PBEsol ΔSCF on r2SCAN+rVV10 geometries predicts that a Cl atom (in CH3AlCl; bonded to Al) of reacted AlMe2Cl (split into CH3AlCl (on O) and CH3 (on O)) on clean amorphous InGaZnO₄ (surface concentration Γ = 0.86 nm⁻²) (remark: not checked against measurements; one small patch, and a learned potential made the glass; other products may be lower) has a core-level Cl 2p3/2 binding-energy shift (relative to Cl bonded to Al in gaseous AlMe2Cl) of -0.80 eV. PBEsol on r2SCAN geometries gives an isolated Cu atom dissolved interstitially in an amorphous Si-rich SiN:H dielectric (H atomic fraction 13%) (charge state 0, averaged over the lowest-energy site in each cell) (remark: not checked against measurements; the glass is a bond-switching model; the guest binds to a flaw of the glass in some cells) a solution energy (against bulk Cu) of 1.83 eV and a solution energy (against a free Cu atom) of -2.24 eV. LAK on r2SCAN geometries gives an In atom (neighbours O at 2.10, 2.19, 2.24, 2.26 and 2.60 Å; nearest metal Ga at 2.99 Å; 2.18 Å from the defect) at an O vacancy holding one H (charge 0; as H on metal; the missing O was bonded to 1 In and 3 Ga; nearest metals Ga at 1.7 Å, In at 2.2 Å, Ga at 2.3 Å, Ga at 2.4 Å and Ga at 3.0 Å) in a-InGaZnO (In:Ga:Zn = 1:3:2) (remark: a learned potential made the glass; this form is never the stable one in HSE06) a net s spin on the atom (in its PAW sphere) of 0.054 electrons, a net p spin on the atom (in its PAW sphere) of 0.056 electrons and a net d spin on the atom (in its PAW sphere) of 0.011 electrons. B3LYP-D4/C-PCM gives the fourth transition state in the aqueous cleavage of the Si-O bond of SiF3-OSO2OH (a cluster model of SiO2 in sulfuric acid) by water (helped by H3PO4) (3 further explicit waters, etchant at 1 mol/L, associative path; at this point: Si-O breaks) a Si-O distance (bond to the leaving group) of 2.920 Å and a magnitude of the imaginary frequency of 48 cm-1. DFT-PBEsol predicts that interstitial B in zinc-blende InP in F-43m (in the lowest form on its migration path) (remark: a rival form or path lies close; the same calculation in r2SCAN missed its lab check) has a lowest principal value of the elastic dipole (positive if it expands the crystal) (charge +1, Fermi level at the valence band top) of 5.7 eV, a middle principal value of the elastic dipole (positive if it expands the crystal) (charge +1, Fermi level at the valence band top) of 5.7 eV and a highest principal value of the elastic dipole (positive if it expands the crystal) (charge +1, Fermi level at the valence band top) of 9.0 eV. a collision-limit estimate on r2SCAN-D4//PBE0-D3(BJ) predicts that the gas-phase reaction SnCl2(C2H4) → SnCl2 + C2H4 (remark: not checked against measurements; a ligand is only loosely held) has a log10 of an upper bound on the high-pressure rate constant in s⁻¹ (200 °C) of 12.9. PBEsol ΔSCF on r2SCAN+rVV10 geometries predicts that a surface Rh atom (bonded to 9 Rh, and to C of the adsorbate; 0.1 Å above the adsorbate-free surface's top heavy atom; one of 6 alike) beside reacted Mo(CO)6 (split into C4MoO4 (on Rh) and 2 × CO (on Rh)) on bare Rh(111) (coverage 1.01 per nm²) (remark: its lab check passed, but had no case like this; other products may be lower) has a core-level Rh 3d5/2 binding energy (from the Fermi level, calibrated to one measured line) of 306.88 eV and a core-level Rh 3d5/2 binding-energy shift (relative to the substrate's own line) of -0.34 eV. transition-state theory on optB88-vdW//r2SCAN+rVV10 gives MoCl5 adsorbed on a full inhibitor layer of 1-hexyne (bound by BuCCH → C6H9* + ½ H2; 5.9 per nm²), less one molecule per cell, on bare Mo(110) (1.54 nm² cell) (remark: not checked against measurements; it binds more strongly between the inhibitors; the adsorbed precursor is ionized, so this holds only at about one per cell; with estimated vibrations) a Arrhenius activation energy of molecular desorption (400 °C) of 1.20 eV, a log10 of the rate constant of molecular desorption in s⁻¹ (250 °C) of 5.2, a log10 of the rate constant of molecular desorption in s⁻¹ (400 °C) of 7.8 and a log10 of the rate constant of molecular desorption in s⁻¹ (550 °C) of 9.5. r2SCAN+rVV10//rev-vdW-DF2 predicts that CH₃CN on the mixed aluminum/nickel-terminated NiAl (110) surface (remark: the same calculation in rev-vdW-DF2 missed its lab check) has an adsorption energy (negative if bound) of -1.38 eV and a formation energy (against CH4(g), NH3(g) and H2(g)) of 2.45 eV. PBEsol + defect scattering theory predicts that N substituting for W in an off-center position in W₅Si₃ in I4/mcm (4b sublattice of W) (remark: not checked against measurements; spin-orbit coupling would change it) has a residual resistivity in the dilute limit (averaged over directions) of 56.8 μΩ cm per at.%. r2SCAN+rVV10//rev-vdW-DF2 gives SiH₃CH₂CHCH₂ dissociation into CH₂CHCH₂ and SiH₃ on the Si-terminated (011) surface of PtSi (lattice axes b < a < c) (remark: the same calculation in rev-vdW-DF2 missed its lab check) an activation barrier from the adsorbed reactant of 1.13 eV and an energy of the transition state relative to the gas-phase reactant of -0.91 eV. PBE0-D3(BJ)/SMD//B3LYP-D4 gives the SiH(GeH₃)F-GeH₃ + CH3C(O)OOH reaction in water (Si-Ge bond oxidation, cluster model of SiGe) (1 M etchant, +3 explicit H2O, multi-step oxidation) (remark: this method missed its lab check; the change with temperature is unreliable; ωB97M-V's barriers for Ge and SiGe are far above those from measured etch rates) a log10 of the Eyring rate per bond in s⁻¹ (80 °C, 1 mol/L of etchant) of 1.9. DFT-r2SCAN gives an O vacancy decorated with 2 H near the interface of amorphous SiO₂ on amorphous InGaZnO₄ (model no. 2) (1.7 Å into the a-SiO₂ from interface 1) (remark: one site in one model; includes a wider rearrangement of the stack; the passivant doesn't stay bonded at the defect; an unsure charge correction; its depth differs with its charge; not checked against measurements) a passivation reaction energy (negative if exothermic) exchanging atoms with H2 molecules (Fermi level at mid-gap of amorphous InGaZnO4) of -3.50 eV. ωB97M-V//ωB97X-D3(BJ) gives the gas-phase dissociative ionization e⁻ + GaMeCl → GaCl⁺ + CH3 + 2 e⁻ (remark: not checked against measurements) a thermochemical threshold energy at 0 K of 10.73 eV. r2SCAN on r2SCAN+rVV10 geometries predicts that 2H-MoS₂ (P63/mmc) with a substitutional Ta_Mo density of 3.7×10²⁰ cm⁻³ (2% of the Mo sublattice) (layered bulk, neutral dopants in a periodic supercell, undoped r2SCAN+rVV10 lattice parameters, without SOC) (remark: the same calculation in HSE06 missed its lab check) has a computed change in the band gap on doping (between the host-like band edges) of -0.024 eV. r2SCAN-D4/SMD//B3LYP-D4 with no outer waters predicts that the aqueous equilibrium [Ni(H2O)6]²⁺ + CH2N5⁻ ⇌ [Ni(CH2N5)(H2O)5]⁺ + H2O (ligand, in any protonation state: 5-aminotetrazolate) (remark: the same calculation in ωB97M-V/SMD missed its lab check; the method's mean absolute error on like measurements is 8.8 log units) has a log10 of the binding constant at 25 °C of 7.1.